formula	space group	method	result
PbCeBr6	R-3	r²SCAN+rVV10	Br 4p PDOS per atom integrated over occupied states 5.3; Br 4p-band center vs. VBM (occupied states) -1.43 eV
La6Ti2O5S8	P21/m	r2SCAN	conduction-band density-of-states effective mass 4.2 m0; conduction band effective density of states Nc at room temperature 2.2e+20 cm⁻³; energy distance from the lowest conduction band to the next 0.01 eV; mh* 1.4 m0; m*_DOS,h 1.6 m0; effective density of states in the valence band at room temperature 5e+19 cm⁻³
CrAm2O4	I4/mmm	r²SCAN+U	electric field gradient (EFG) Vzz at chromium nuclei 2.26 ×10²¹ V/m²; Cr quadrupolar asymmetry parameter ηQ 0.03; absolute value of eQV_zz/h at the chromium nucleus 8.19 MHz; highest nuclear quadrupole resonance frequency of chromium 4.10 MHz
CaSn5	Cmmm	r2SCAN	average partial charge on calcium by Bader partitioning 1.35 e; average partial charge on tin by Bader partitioning -0.27 e